Calculated properties

| compound | symmetry | theory | remark | ΔHf [eV atom⁻¹] |
|---|---|---|---|---|
| ordered Ba0.5Sr0.5Te | #160 | LDA | doubtful: it includes the strain energy of another functional's geometry | -1.71 |
| Sc2Zr2Se3S3 | #6 | AM05 | doubtful: it includes the strain energy of another functional's geometry | -1.59 |
| MoIr2Al | #123 | LDA | doubtful: it includes the strain energy of another functional's geometry | -0.64 |
| Rb3Mn2Br7 | #139 | r2SCAN+rVV10 | not the ground state | -1.81 |
| ordered Sr2.5Ca0.5Zn2 | #123 | HSE06 | doubtful: it includes the strain energy of another functional's geometry | -0.11 |
| Sr3Ca3V4O14 | Cmmm | BEEF-vdW | doubtful: it includes the strain energy of another functional's geometry | -2.81 |
| Ag2GaAl6 | C2/m | PET-MAD-S 1.6 (machine-learned potential) | doubtful | 0.02 |
| LaRuGe | #129 | r2SCAN+SOC | doubtful: it includes the strain energy of another functional's geometry | -0.75 |
| Ta2NbW5 | I4/mmm | rev-vdW-DF2 | doubtful: it includes the strain energy of another functional's geometry | -0.09 |
| Ni7PtSi4 | #121 | r²SCAN | - | -0.43 |
| PdNb2Te5Se | #8 | rVV10 | - | -0.39 |
| La5Bi4Sb | #71 | r²SCAN | - | -1.37 |
| durangite (NaAlAsO4F) | - | SevenNet-l3i5+D3(BJ) (machine-learned potential) | - | -2.28 |
| LaPdHg | P-62m | rev-vdW-DF2 | doubtful: it includes the strain energy of another functional's geometry | -0.74 |
| Fe6MnCo2 | #148 | r²SCAN | - | -0.06 |
| VAl5 | #182 | r2SCAN+D3(BJ) | - | -0.18 |
| Pt4Cu3AgBi8 | #164 | PET-MAD-S 1.6 (machine-learned potential) | - | -0.12 |
| In3Bi3SeS7 | #8 | PET-OMAD-S (machine-learned potential) | - | -0.41 |
| Sr5MgSn2O | Cm | MS-PBEl | doubtful: it includes the strain energy of another functional's geometry | -0.89 |
| TiP4 | Cmmm | HSE06 | - | -0.35 |
| Mg2In7 | P-31m | HSE06 | doubtful: it includes the strain energy of another functional's geometry | -0.04 |
| Ti4Ru5Sn | #123 | MACE-MPA-0 (machine-learned potential) | - | -0.64 |
| Mg3FeO4 | #221 | RPA@r2SCAN | - | -2.61 |
| Li2AgPSe4 | #121 | PBEsol+D3(BJ) | - | -0.47 |